DFT results

Crystal; Case; Method; Remark; Result
entrance-channel complex of the gas-phase MoOCl3F + HF → MoOCl2F2 + HCl protolysis; spin-zero state; ωB97X-D3(BJ); -; "Mo-Cl distance (bond that the reaction breaks) 2.32 Å; Mo-Cl Mayer bond order (bond that the reaction breaks) 0.98; H-F distance (bond that the reaction breaks) 0.94 Å; H-F Mayer bond order (bond that the reaction breaks) 0.91; Mo-F distance (bond that the reaction forms) 2.59 Å; Mo-F Mayer bond order (bond that the reaction forms) 0.18"
TS of the protolysis Mo(CH3O)Cl4(g) + CH3OH(g) → Mo(CH3O)2Cl3(g) + HCl(g); along the doublet reaction coordinate; ωB97X-D3(BJ); -; "Mo-Cl distance (breaking bond) 2.69 Å; Mo-Cl Mayer bond order (breaking bond) 0.49; H-O distance (breaking bond) 1.40 Å; H-O Mayer bond order (breaking bond) 0.22; Mo-O distance (forming bond) 1.94 Å; Mo-O Mayer bond order (forming bond) 0.76"
insertion reaction MoCl5 + GeH2 → Mo(GeH2Cl)Cl4 in the gas phase; -; ωB97X-D3(BJ); the bond is only partly broken in the product; "Mo-Cl distance (broken bond, in the product) 2.72 Å; Mo-Cl Mayer bond order (broken bond, in the product) 0.40; Mo-Ge distance (new bond in the product) 2.53 Å; Mo-Ge Mayer bond order (new bond in the product) 0.83; Ge-Cl distance (new bond in the product) 2.18 Å; Ge-Cl Mayer bond order (new bond in the product) 0.83"